Q: What does r²SCAN give for interstitial He diffusion in VSi2 (P6222) (at the highest saddle for diffusion along [001], He next to 1 V and 1 Si)?
A: The vibrational energy ħω of He in the fixed host (lower of two modes across the path) is 56 meV and the vibrational energy ħω of He in the fixed host (higher of two modes across the path) is 139 meV.

Task: estimate the r2SCAN+rVV10 result for the W/o-Hf0.5Zr0.5O2/W stack in short circuit ((001)-oriented Pca2_1 film, (110)-oriented metal) (8 cation planes thick, ordered alloy, bcc W strained to fit the film, abrupt single-domain model, polarization counted from cubic fluorite, with Sr in place of all the outermost cations and 1 O removed for each outermost cation at its top interface, polarized away from the top interface, planes counted from the interface that the polarization points away from) (remark: not checked against measurements).
Answer: density of states at the Fermi level in cation plane 7 0.0083 per eV per cation and density of states at the Fermi level in cation plane 8 0.23 per eV per cation

Task: estimate the r2SCAN+rVV10 result for the reaction Sn-O + NH3 → Sn-NH2 + H-O of one molecule with one Sn-O bond in SnO2 with an amorphous structure (at one 2.01 Å bond picked for a low transition state, with the attacked Sn bonded to 6 O, and the leaving O to 3 Sn at angles of 132° and 138° to the bond) (remark: a learned potential made the glass; other bonds change too).
Answer: zero-point correction to the energy of the molecule beside the bond before it reacts (relative to the free gas and the empty glass) 0.15 eV

Q: What does r2SCAN-D4/SMD//B3LYP-D4 give for Ge–O scission of Ge(OH)F2–OSiH3 (cluster model of SiGe oxide) by H2O2 in aqueous solution, O–O bond conserved (3 further explicit waters, etchant at 1 mol/L, associative path) (remark: this method missed its lab check; the change with temperature is unreliable; another of the molecules may react from a side branch more easily)?
A: The log10 of the Eyring rate per bond in s⁻¹ (80 °C, 1 mol/L of etchant) is 8.4.

Task: estimate the harmonic transition-state theory on RPBE//rev-vdW-DF2 result for Rh(acac)(CO)2_ad → Rh(CH3C(O)CHC(CH2)O)(CO)2_ad + H_ad on rhodium (211) bearing 11.2 preadsorbed B per nm² (1.78 nm² cell, acac: acetylacetonate) (remark: may be too fast, as any rise to the separated fragments isn't counted).
Answer: log10 of the reaction probability per collision from the gas (300 °C) -3.6

Q: What does r2SCAN on r2SCAN+rVV10 geometries give for a self-supporting (101)-cut sheet of tetragonal anatase (I41/amd) TiO2 made up of 6 layers of cations (2×1 cell, bare, doped with 1 Be for Ti and 1 O vacancy per 39 Å² cell, dopants in the outermost cation layer) (remark: not checked against measurements)?
A: The solution energy (taking up wurtzite BeO and giving off rutile TiO2) is 1.331 eV per Be and the change on doping in the vacuum-level step (face near the dopants minus far face) is 0.14 eV.

Q: What does ωB97M-V with measured sublimation enthalpies give for the reaction Ir(hfac)(CO)2(g) + 5 HCOOH(g) → Ir(s) + 2 CO2(g) + 10 CO(g) + 5/2 H2(g) + 6 HF(g) (hfac: hexafluoroacetylacetonate) (remark: this method missed its lab check)?
A: The reaction enthalpy at 298 K is 3.23 eV.

Q: What does PBEsol give for an individual Fe atom on the (100) surface of Ta (remark: the same calculation in r2SCAN+rVV10 missed its lab check on metal adatoms; functionals disagree on its spin)?
A: The adsorption energy from the free atom (negative if bound) is -5.843 eV.

Task: estimate the HSE06 on r2SCAN geometries result for an O atom (bonded to 2 Ga and 1 Zn; 3.65 Å from the defect) at an O vacancy holding one H (charge -1; as H on metal; the missing O was bonded to 3 Ga; nearest metals Ga at 1.5 Å, Ga at 2.1 Å, Ga at 2.4 Å, Ga at 3.7 Å and Ga at 3.8 Å) in a-InGaZnO (In:Ga:Zn = 1:4:1) (remark: such values missed their lab check; a learned potential made the glass; metals trap two of the electrons, and in HSE06 such forms are almost never as stable as charge +1).
Answer: quadrupole coupling C_Q of ¹⁷O 4.67 MHz

Q: What does optB88-vdW//rev-vdW-DF2 give for (CH3)2NNH2* → CH3N(CH2)NH2* + H* on Ru(0001) precovered with 9.8 CO/nm² (1.02 nm² cell) (remark: the same calculation in rev-vdW-DF2 missed its lab check on clean surfaces' barriers; the layer rearranges into a higher form than its reference, and a lower one may exist; any barrier to entering the layer is left out)?
A: The energy of the transition state relative to the gas-phase reactant is -0.64 eV.

Q: What does r2SCAN molecular dynamics give for the recoil ejection of Cl from the surface of initially clean W(110) surface with Cl at a coverage of 14.2 × 10¹⁴ cm⁻² (kick along the outward normal to the Cl atom, which has 1 Cl-W bond to the surface and is outermost, 0.85 nm² cell at 0 K, one trajectory after a recoil of 4.749 eV)?
A: The gain in potential energy (at 10.28 fs) is 0.68 eV, the gain in potential energy (at 22.55 fs) is 1.80 eV, the gain in potential energy (at 37.29 fs) is 2.65 eV, the gain in potential energy (at 55.07 fs) is 3.15 eV, the gain in potential energy (at 75.74 fs) is 3.30 eV and the gain in potential energy (at 102.5 fs) is 3.29 eV.

Task: estimate the r²SCAN result for Ge interstitial in a-Mo2C (relaxed from the largest voids, mean over sites) (remark: not checked against measurements; a learned potential made the glass).
Answer: solution energy (against bulk Ge) 1.18 eV

Q: What does r2SCAN on r2SCAN+rVV10 geometries give for the reaction P-O + CH3OH → P-OCH3 + H-O of one molecule with one P-O bond in PSG with a cation fraction P/(P + Si) of 1/9 (model Si32P4O74) (at one 1.58 Å bond picked for a low transition state, with the attacked P bonded to 4 O, and the leaving O to 1 P and 1 Si at an angle of 137° to the bond) (remark: the same calculation in r2SCAN+rVV10 missed its lab check on reaction energies; the glass is a bond-switching model)?
A: The reaction energy (from the free gas and the empty glass, negative if favourable) is 0.00 eV.

Task: estimate the PBEsol result for diffusion of the pair of substitutional Zn and a vacancy on Al sites in bulk CsCl-type IrAl (remark: not checked against measurements).
Answer: migration barrier 2.53 eV

Q: What does binary-encounter-Bethe (BEB) theory on G0W0 levels//ωB97X-D3(BJ) give for gaseous GaH2Cl (name: chlorodihydridogallium) (remark: not checked against measurements)?
A: The total electron-impact ionization cross section at 100 eV is 7.03 Å², the total electron-impact ionization cross section at 200 eV is 5.65 Å², the total electron-impact ionization cross section at 500 eV is 3.49 Å² and the total electron-impact ionization cross section at 1000 eV is 2.20 Å².

Q: What does HSE06-D3(BJ)//r2SCAN+rVV10 with a ωB97M-V cluster correction give for the etch step (*O)SiF3 + Cl(g) → *O• + SiClF3(g) (Cl• breaking the last Si-O back bond, from the Si side; once the site has reacted with 2 HF) on amorphous SiO2 with 4.1 F per nm² (at a site where one Si atom starts bonded to F at 1.56, F at 1.57, F at 1.57, O at 1.60 Å, 1.45 nm² cell) (remark: r2SCAN+rVV10 missed its lab check on barriers; one patch of a glass that a learned potential made; one site of one small amorphous model; semilocal DFT tends to lower or remove radicals' barriers; the surface is metastable, as it has a lower form)?
A: The activation barrier (from the adsorbed state) is 1.64 eV, the reverse barrier (from the adsorbed products) is 0.37 eV and the overall barrier (largest rise from any state to a later one, desorption included) is 1.82 eV.

Q: What does dielectric-dependent r2SCAN hybrid on r2SCAN geometries give for Ge on C's site at the 90° Shockley partial in C (Fd-3m) (Burgers vector 1/6⟨112⟩, line along ⟨110⟩, glide plane (111), core structure: glide set, with the double-period reconstruction, one defect per 10.1 Å of line) (remark: the same calculation in r2SCAN missed its lab check in Si)?
A: The binding energy to the dislocation (positive if they attract, charge 0) is 3.25 eV.

Q: What does LDA + Kubo-Greenwood on PBEsol geometries give for randomly placed Zn atoms on Al sites in Al (Fm-3m) (25.0 per 100 lattice sites, atoms at rest, averaged over directions)?
A: The residual resistivity is 3.3 μΩ cm and the residual resistivity per defect concentration is 0.13 μΩ cm per % of sites.

Q: What does r2SCAN+rVV10 give for a substrate-free HfO2 film with a thickness of 12 cation layers, cut parallel to the (011) plane of the polar Pca21 crystal (polar axis c, 1×2 cell, with 1 × (O²⁻ added on the positive face and O²⁻ taken off on the negative face) per 74 Å² cell) (remark: not checked against measurements; the bare film is only metastable)?
A: The energy change from the bare film (per pair of charges put on the faces, negative if favorable) is -3.017 eV and the change in ionisation energy from the bare film (from the bulk band edge, mean of both faces) is 0.02 eV.

Task: estimate the optB88-vdW on rev-vdW-DF2 geometries result for an ordered monolayer of the amine C12H27N (R-NH2 → RNH2*, R = dodecyl) on pristine (110) face of RuAl (5.32 molecules per nm², 2 per cell) (remark: not checked against measurements; r2SCAN+rVV10's magnetism here may be an artefact; noisy by about 0.05 eV).
Answer: work function of the uncoated surface 4.91 eV

Q: What does binary-encounter-Bethe (BEB) theory on G0W0 levels//ωB97X-D3(BJ) give for gaseous CoCl3 (name: cobalt trichloride) (remark: not checked against measurements)?
A: The peak total electron-impact ionization cross section is 12.7 Å² and the electron energy at the peak of the ionization cross section is 78 eV.

Q: What does r2SCAN+rVV10 give for HfO2:Sc (Pca2₁, 12.5% cation-site substitution, 3.12% of O sites vacant for charge balance) ((001) film at -2% biaxial strain, one quasi-random Hf28Sc4O62 cell, uniform polarization reversal with the polar and spacer layers swapping roles) (remark: this method missed its lab check; real films switch at far lower fields)?
A: The intrinsic coercive field from the path's steepest slope (forward) is 12.3 MV/cm and the intrinsic coercive field from the path's steepest slope (backward) is 12.0 MV/cm.

Task: estimate the HISS result for H_i near the SiO2/GaN(1-100) interface (0.1 Å into the amorphous SiO2 from interface 1, bonded to 1 N at charge +1, bonded to 1 N at charge -1) (remark: one site in one model; shallow levels aren't counted; the H stays a proton, with its electrons on the stack's own atoms; its depth differs with its charge).
Answer: stable charge with the Fermi level at the VBM of GaN 1 e and stable charge with the Fermi level at the CBM of GaN -1 e

Task: estimate the HISS result for Ga-on-Hf substitutional defect near the amorphous HfO2/amorphous In3GaZn2O8 heterointerface (1.4 Å into the amorphous HfO2 from interface 1, at a site bonded to 6 O, Fermi level at the VBM of amorphous In3GaZn2O8, against α-Ga and hcp Hf) (remark: one site in one model; a hybrid's energy for a metal is a doubtful reference; not checked against measurements).
Answer: formation energy (charge 0) 7.85 eV and formation energy (charge -1) 8.60 eV